Computed values

Crystal	Space group	Case	Theory	Electron effective mass [m_e]
NaAgCd2In2S6	Pc	2/2 superlattice	PBEsol	0.14